Simulation summary

1. LaCoSi₃ in I4mm, r2SCAN structure: r²SCAN+SOC + Boltzmann transport with a constant mean free path (remark: the same calculation in r2SCAN missed its lab check) effective carrier density derived from the magnitude of the averaged Hall coefficient at 295 K 8.26 ×10²² cm⁻³, Hall mobility per nm of mean free path at 295 K 0.422 cm²/(V s)